Compound & Symmetry & Functional & Remark & Formation energy [eV atom⁻¹] \\
\hline
Pt2Mo-type MoNi2 & - & r²SCAN-L & - & -0.07 \\
CuAlGe & F-43m & DFT-PBEsol & - & 0.07 \\
Mg4TaPN6 & Cm & optPBE-vdW & - & -1.13 \\
HfScPdAu3 & Imm2 & TM & - & -0.73 \\
Mg3S2Se & R3m & DFT-HSE06 & doubtful: it includes the strain energy of another functional's geometry & -1.50 \\
InGa5As6 & P3m1 & DFT-r2SCAN & - & -0.43 \\
Pt2AuZn & Pmm2 & DFT-HSE06 & doubtful: it includes the strain energy of another functional's geometry & -0.29 \\
RbLiBr2 & P4/nmm & BEEF-vdW & - & -1.84 \\
MgSc2O & R-3m & optB86b-vdW & - & -1.60 \\
Zn6SeTe5 & P3m1 & DFT (LDA) & - & -0.45 \\
Cs2Ag2ThS4 & C2/m & DFT-PBEsol & - & -1.23 \\
ZnPb4SSe4 & Imm2 & DFT (LDA) & - & -0.52 \\